Compound; Functional; Remark; Result
the reaction AlF3* → AlF2* + F* on Mo(321); rev-vdW-DF2; this method missed its lab check; "reaction barrier measured from the adsorbed reactant 0.33 eV; Ea,app (from the gas-phase reactant) -2.32 eV"
splitting of chemisorbed SiBr2I into adsorbed SiBrI and a bromine adatom on Si-terminated WSi2(112) with the tetragonal structure; rev-vdW-DF2; "this method missed its lab check; the saddle is mainly another motion than the bond's breaking"; reaction barrier measured from the adsorbed reactant 0.05 eV